First-principles data

SrCu intermetallic in P6<sub>3</sub>/mmc by r2SCAN => bulk modulus 26 GPa
TaMo intermetallic in Fd-3m, cell parameters taken from WMo by r2SCAN => bulk modulus 293 GPa